DFT results

- monoclinic CaMnAl11 (C2/m): DFT (r2SCAN) nearest neighbours (Mn–Al) 2.59 Å, nearest neighbours (Al–Al) 2.61 Å, nearest neighbours (Ca–Al) 3.26 Å
- monoclinic KUO3I (P21/m): DFT (r2SCAN) nearest neighbours (U–O) 1.82 Å, nearest neighbours (K–O) 2.69 Å, nearest neighbours (U–I) 3.28 Å
- monoclinic Rb2Li2CeSe4 (C2/m): r²SCAN+rVV10 nearest neighbours (Li–Se) 2.53 Å, nearest neighbours (Ce–Se) 2.85 Å, nearest neighbours (Rb–Se) 3.49 Å
- hexagonal Pd3Pt3In (P63/m): DFT (r2SCAN) nearest neighbours (Pd–Pt) 2.73 Å, nearest neighbours (Pt–In) 2.76 Å
- CoNi3 (P4/nmm): DFT (r2SCAN) nearest neighbours (Ni–Ni) 2.45 Å, nearest neighbours (Co–Co) 2.46 Å
- orthorhombic La3Ir2Zn3 (Cmcm): DFT (r2SCAN) nearest neighbours (Ir–Zn) 2.59 Å, nearest neighbours (La–Zn) 3.00 Å, nearest neighbours (La–Ir) 3.03 Å
- triclinic Rb2ZnP2Se6 (P-1): r²SCAN+rVV10 nearest neighbours (P–Se) 2.13 Å, nearest neighbours (Zn–Se) 2.46 Å, nearest neighbours (Rb–Se) 3.45 Å
- Zr2NH2 (P-3m1): DFT (r2SCAN) nearest neighbours (Zr–H) 2.07 Å, nearest neighbours (Zr–N) 2.29 Å
- triclinic C10H6Cl3NO2S (P-1): r²SCAN+rVV10 nearest neighbours (C–H) 1.09 Å, nearest neighbours (C–O) 1.21 Å, nearest neighbours (C–N) 1.30 Å, nearest neighbours (C–C) 1.38 Å, nearest neighbours (N–S) 1.62 Å, nearest neighbours (C–Cl) 1.69 Å
- K2Pu2Cl7 (Cmmm): r²SCAN+rVV10 nearest neighbours (Pu–Cl) 2.84 Å, nearest neighbours (K–Cl) 3.02 Å
- K3Na3VCl8 (R-3m): r²SCAN+U+rVV10 nearest neighbours (V–Cl) 2.54 Å, nearest neighbours (Na–Cl) 2.79 Å, nearest neighbours (K–Cl) 3.05 Å
- monoclinic HgFeBrF4 (C2/m): r²SCAN+U+rVV10 nearest neighbours (Fe–F) 1.81 Å, nearest neighbours (Hg–F) 2.15 Å, nearest neighbours (Hg–Br) 2.45 Å
- orthorhombic Li2ZrSe2S (Immm): DFT (r2SCAN) nearest neighbours (Li–S) 2.57 Å, nearest neighbours (Zr–S) 2.60 Å, nearest neighbours (Li–Se) 2.61 Å
- Mg4RhIrGe2 (P-6m2): DFT (r2SCAN) nearest neighbours (Ir–Ge) 2.47 Å, nearest neighbours (Rh–Ge) 2.47 Å, nearest neighbours (Mg–Mg) 2.86 Å
- monoclinic CaPt2Al3 (C2/m): DFT (r2SCAN) nearest neighbours (Pt–Al) 2.40 Å, nearest neighbours (Ca–Pt) 3.10 Å
- tetragonal V2Al (I4/mmm): DFT (r2SCAN) nearest neighbours (V–V) 2.51 Å, nearest neighbours (V–Al) 2.72 Å